## C on Ga's site with added H near the interface of Si3N4 on the polar faces of GaN, depth 5.7 Å in the GaN, Ga-polar (0001) face against Si₃N₄, interface 1
HISS results
remark: one site in one model; the passivant doesn't stay bonded at the defect; not checked against measurements
E_pass (vs. H₂ molecules, EF at GaN midgap, exothermic if negative): -1.19 eV

## Ge dangling bond with three O back-bonds plus an added H atom near the interface between GeO₂ and Ge(001), 3.6 Å from interface 2 on the amorphous GeO₂ side
HSE06 results
remark: one site in one model; a nearby site is lower; a lower state of another sort isn't counted; a lower structure may be missing; not checked against measurements
energy change on passivation, with atoms exchanged with H₂ molecules and the Fermi level at the centre of the germanium band gap (negative if energy is released): -1.28 eV

## N vacancy plus H close to the interface between Al₂SiO₅ and the (0001) face of GaN, depth 0.8 Å in the GaN, N-polar (000-1) face against Al₂SiO₅, interface 2
HSE06 results
remark: one site in one model; includes a wider rearrangement of the stack; the passivant doesn't stay bonded at the defect; its depth differs with its charge; not checked against measurements
E_pass (vs. H₂ molecules, EF at GaN midgap, exothermic if negative): -0.57 eV

## a C vacancy with added 3 H near the interface of nitrided SiO2 on the polar faces of 4H-SiC, 3.8 Å into the 4H-SiC from interface 1, the Si face, (0001), of 4H-SiC against nitrided SiO2
HISS results
remark: one site in one model; not checked against measurements
ΔE_rxn of passivation by atom exchange with molecular H₂ (< 0 if exothermic, mid-gap Fermi level in 4H-SiC): -0.88 eV